Computed values

We ran transition-state theory on HSE06-D3(BJ)//r2SCAN+rVV10 with a ωB97M-V cluster correction on the reaction O-Si(OEt)3* + NH2 → O-Si(OEt)2(OCHMe)* + NH3 (hydrogen abstraction by a radical; following O-H* + Si(OEt)4 → O-Si(OEt)3* + EtOH; the grafted Si is bonded to one O of the surface) on α-cristobalite SiO2(101) with 4.9 single silanols per nm² (1.63 nm² cell) (remark: not checked against measurements; depends by tenths of an eV on whether the radical is hydrogen-bonded; depends on whether the radical takes a hydrogen bond) and found that its log10 of the rate of crossing the barrier in s⁻¹ (from the gas at 1 Torr, per free site, 100 °C) is -0.5, its log10 of the rate of crossing the barrier in s⁻¹ (from the gas at 1 Torr, per free site, 200 °C) is 0.3, its log10 of the rate of crossing the barrier in s⁻¹ (from the gas at 1 Torr, per free site, 300 °C) is 0.8, its log10 of the rate of crossing the barrier in s⁻¹ (from the gas at 1 Torr, per free site, 400 °C) is 1.2 and its log10 of the rate constant of crossing the barrier in s⁻¹ (from the adsorbed state, 100 °C) is 6.1.
We ran transition-state theory on r2SCAN+rVV10 on the etch step Cl2(g) → Cl (held as an anion, near the surface but with no covalent bond to it) + Cl (on the site's neighbour Si and the site's own Si), with the surface's Si-Si (the named bond) parted (the first reaction of Cl2 near the Si-Si back bond of (*Ge)(*Si)SiCl2; once the site has reacted with 1 Cl2; Ge in place of one of the site's Si neighbours) on Cl-Si(100) surface (2×1, 1 Cl on each dimer atom) (1.18 nm² supercell) (remark: this method missed its lab check on barriers; another bond may react more easily; includes the strain of a crowded layer) and found that its log10 of the rate of crossing the barrier in s⁻¹ (from the gas at 1 Torr, per free site, 25 °C) is -9.1, its log10 of the rate of crossing the barrier in s⁻¹ (from the gas at 1 Torr, per free site, 250 °C) is -4.1, its log10 of the rate of crossing the barrier in s⁻¹ (from the gas at 1 Torr, per free site, 600 °C) is -1.3, its log10 of the rate constant of crossing the barrier in s⁻¹ (from the adsorbed state, 25 °C) is -2.7 and its log10 of the rate constant of crossing the barrier in s⁻¹ (from the adsorbed state, 250 °C) is 3.6.